Computed values

When TiIr2 [Cmmm] is calculated with r2SCAN meta-GGA, the lattice constant a is 3.867 Å, the lattice constant b is 11.89 Å, the lattice constant c is 3.788 Å, the density is 16.49 g/cm³ and the mean distance to the nearest neighbour is 2.674 Å. When ZrHf3Ge4Sb4 [I4mm] (at 2 GPa) is calculated with DFT (PBEsol), the lowest optical phonon at the zone centre (negative if imaginary) is 90.25 cm⁻¹. When MgHgSn2P4 [I-4] (+1.6% uniaxial strain along [001], other dimensions held) is calculated with r2SCAN meta-GGA, the calculated band gap is 0.87 eV. We ran HSE06 hybrid DFT on TaTlBa2O6 [Fm-3m] (-0.8% uniaxial strain along [001]) and found that its lowest optical phonon at the zone centre (negative if imaginary) is -92.54 cm⁻¹. When beta-magnesium silver antimonide is calculated with PBEsol+D3(BJ) (remark: doubtful: it includes the strain energy of another functional's geometry), the formation energy is -0.21 eV per atom. We ran PET-OMAD-S (machine-learned potential) on CdHf [P4/nmm] and found that its bulk modulus is 83 GPa. We ran HISS on 8H-zinc sulfide and found that its lowest optical phonon at the zone centre (negative if imaginary) is 35.19 cm⁻¹. When Zn5SSe4 [R3m] is calculated with r2SCAN meta-GGA, the lowest optical phonon at the zone centre (negative if imaginary) is 39.21 cm⁻¹, the mean lattice thermal conductivity at 300 K is 14.35 W/(m K), the lattice thermal conductivity across the c axis at 300 K is 15.35 W/(m K) and the mean lattice thermal conductivity at 300 K with a single isotope of each element is 14.99 W/(m K). When MgHgZn2Se4 [P3m1] is calculated with DFT-LDA, the hole mass (harmonic mean over directions) is 0.141 m_e. We ran r2SCAN meta-GGA on Sn5ZnS3Se3 [R3] (remark: without LO-TO splitting) and found that its highest zone-center phonon frequency is 223 cm⁻¹. We ran DFT (PBEsol) on Au2RbNa [P4/mmm] and found that its volume is 26.2 Å³ per atom. When Cu4Sc3Y [P4/mmm] is calculated with SevenNet-0 (machine-learned potential), the bulk modulus is 86 GPa. When AlAsSiS [P3m1] is calculated with MACE-MPA-0+D3(BJ) (machine-learned potential), the bulk modulus is 38 GPa. We ran SevenNet-0 (machine-learned potential) on Ir2NbCd [P4/mmm] and found that its volume is 16.6 Å³ per atom. We ran r2SCAN meta-GGA on Al2Ga3P2Sb3 [R3m] (+0.5% biaxial strain in the (0001) plane) and found that its energy relative to the unstrained cell is 0.591 meV/atom and its mean in-plane stress, positive in tension is 0.740 GPa. When NiIr [P4/mmm] (on the lattice of IrRh) is calculated with HISS, the net magnetic moment is 1.07 μB per atom.